Computed values

## CsLiAuBi [Ama2]
DFT (PBEsol) results
enthalpy of formation: -0.36 eV per atom

## In2Ga2Al3P7 [R3m]
OFR2 results
remark: doubtful: it includes the strain energy of another functional's geometry
enthalpy of formation: -0.48 eV per atom

## SrCa2SnO [P4/mmm]
DFT-LDA results
enthalpy of formation: -1.90 eV per atom

## MgSc2Pd3 [P4/mmm]
AM05 results
remark: doubtful: it includes the strain energy of another functional's geometry
enthalpy of formation: -0.83 eV per atom

## SrMgZnN2 [I4mm]
DFT-LDA results
enthalpy of formation: -0.58 eV per atom

## Pd2PtSn4 [C2/m]
r2SCAN meta-GGA results
enthalpy of formation: -0.47 eV per atom

## MgZn2Ga2O6 [R3m]
SevenNet-l3i5 (machine-learned potential) results
enthalpy of formation: -1.81 eV per atom

## Cd2MnS3 [P63mc]
r2SCAN meta-GGA results
remark: not the ground state
enthalpy of formation: -0.91 eV per atom

## Pb3Sn2S5 [R-3m]
DFT (PBEsol) results
enthalpy of formation: -0.52 eV per atom

## MgCu2SiSe4 [I-42m]
HSE06 hybrid DFT results
enthalpy of formation: -0.69 eV per atom

## SrIrNiB2 [I-4m2]
HSE06 hybrid DFT results
enthalpy of formation: -0.43 eV per atom

## Ba2Ag [R-3m]
r2SCAN meta-GGA results
enthalpy of formation: -0.12 eV per atom